According to r2SCAN+U, Cr2Cd2O7 (P-1, #2) has a nearest neighbours (Cr–O) of 1.63 Å and a nearest neighbours (Cd–O) of 2.15 Å.
At the r2SCAN+rVV10 level, CuBaSb2 (P4/nmm, #129) shows a width of hyperbolic range of 0.92 eV and a mean interband ε2 from 800 to 2500 nm of 11.
At the r2SCAN+rVV10 shifted to the HSE06 gap level, C13H14AgClN2O4S2 (P-1, #2) shows an onset of direct absorption at 1 per μm of 3.64 eV, a calculated onset above band gap of 0.04 eV, an onset of direct absorption at 10 per μm of 4.47 eV, a direct absorption at 589 nm of 0.00 per μm and an efficiency of an ideal solar cell 0.5 μm thick by direct absorption of 0.7 %.
According to r2SCAN, Ga6PtRhBa2 (R-3m, #166) has a nearest neighbours (Rh–Ga) of 2.44 Å, a nearest neighbours (Pt–Ga) of 2.57 Å and a nearest neighbours (Ba–Ga) of 3.51 Å.
According to r2SCAN, ordered IrSn0.5Ge0.5 (Pmmn, #59) has an elastic constant (C11) of 267 GPa, an elastic constant (C12) of 136 GPa, an elastic constant (C13) of 154 GPa, an elastic constant (C22) of 377 GPa, an elastic constant (C23) of 133 GPa and an elastic constant (C33) of 214 GPa.
At the HSE06 level, IrGaCaO6 (P-31c, #163) shows a calculated least direct gap of 0.26 eV.
At the r2SCAN level, Zn2Ba2As2O (C2/m, #12) shows an electrons per atom (filled shells, As 4p) of 4.8, a band centre from the valence band top (filled shells, As 4p) of -1.87 eV, an electrons per atom (filled shells, O 2p) of 5.3 and a band centre from the valence band top (filled shells, O 2p) of -3.48 eV.
According to r2SCAN, AlSc2B2 (Cmmm, #65) has a mean interband ε2 from 800 to 2500 nm of 21.